Crystal & Symmetry & Case & Functional & Result \\
\hline
hexagonal Zr$_{5}$Ge$_{4}$ & #193 & - & r²SCAN & lattice constant a 8.328 Å; lattice constant c 5.717 Å \\
Sc3TlB & R-3m & - & SOGGA & density of states within about 0.4 eV of the Fermi level 0.971 states/eV per atom \\
HfTiMoNi & - & (110)-oriented film, ≈9 Å thick, Ni → Pt substitution at the outermost Ni sites & HISS & density of states within about 0.2 eV of the Fermi level 0.494 states/eV per atom \\
orthorhombic La$_{2}$Ni$_{4}$AsPN$_{2}$ & #38 & - & MS1 & density of states within about 0.4 eV of the Fermi level 0.618 states/eV per atom \\